- InGaAs2, recoiling As atom, CuAu-ordered zinc blende structure, bonded to 2 Ga and 2 In, 144-atom cell at 0 K, kicked along [1 -0.15 -0.7], 42° from pointing at a bonded neighbour, on a line that passes 1.1 Å from the As atom 4.2 Å ahead, one trajectory after a recoil of 15.7 eV: r2SCAN molecular dynamics time of the highest potential energy 252.9 fs, distance of the struck atom from its site (at the highest potential energy) 4.93 Å, closest As-As approach in the cell 2.00 Å, closest As-Ga approach in the cell 2.19 Å, closest As-In approach in the cell 2.04 Å, closest Ga-Ga approach in the cell 3.43 Å